Simulation summary

According to r2SCAN+D3(BJ), BiSbSeTe2 (R3m, #160) has a hole mass (harmonic mean over directions) of 0.064 m_e.

According to DFT (LDA), ScGe2SbS5 (P3m1, #156) has a hole mass (harmonic mean over directions) of 0.495 m_e.

At the PBE+D3(BJ) level, In5GaSe5S (Cm, #8) shows a hole mass (harmonic mean over directions) of 0.155 m_e.

According to PBE+D3, BaSeS (Cc, #9) (remark: doubtful) has a hole mass (harmonic mean over directions) of 1.410 m_e.

According to DFT (PBEsol), PdPt3Se4S4 (P-1) has a hole mass (harmonic mean over directions) of 0.690 m_e and an energy of mixing from PdSeS and PtSeS in the P21/c structure of 1.635 meV/atom.

According to r2SCAN+D4, tellurantimony (Sb2Te3) has a hole mass (harmonic mean over directions) of 0.099 m_e. In the lab, it shows a hole mass of 0.34 m_e (lower valence band, pocket principal axis m2).

According to DFT (LDA), BAs (P3m1, #156) (remark: doubtful) has a hole mass (harmonic mean over directions) of 0.282 m_e.

According to PBE+D3(BJ), ordered Cd0.2Mg0.5Hg0.3S0.8Te0.1Se0.1 (Pm, #6) has a hole mass (harmonic mean over directions) of 0.325 m_e.

According to DFT (PBE), Sc4AlGaN6 (Cm) has a hole mass (harmonic mean over directions) of 0.444 m_e.

According to DFT (PBEsol), YScTaNbO8 (P2, #3) has a hole mass (harmonic mean over directions) of 1.998 m_e and an energy of mixing from YScTa2O8 and YScNb2O8 in the P2 structure of 1.446 meV/atom.

At the vdW-DF-cx level, Al7P3Sb4 (C2, #5) shows a hole mass (harmonic mean over directions) of 0.291 m_e.

At the DFT (PBEsol) level, Mg3Zn2O5 (C2/m) (remark: doubtful) shows a hole mass (harmonic mean over directions) of 1.481 m_e.

At the BLYP+D3 level, Cd6S5Te (P1) (remark: doubtful) shows a hole mass (harmonic mean over directions) of 0.324 m_e.

According to DFT (PBE), InAlO3 (R3c, #161) (remark: doubtful) has a hole mass (harmonic mean over directions) of 2.664 m_e.

At the DFT (PBEsol) level, ordered Mg0.5Cd0.5Cu2SiSe4 (Pm, #6) shows a hole mass (harmonic mean over directions) of 0.281 m_e and an energy of mixing from MgCu2SiSe4 and CdCu2SiSe4 in the Pmn21 structure of 0.135 meV/atom.

At the DFT (PBE) level, SrCaTiSnO6 (Pmmm, #47) (remark: doubtful) shows a hole mass (harmonic mean over directions) of 1.141 m_e.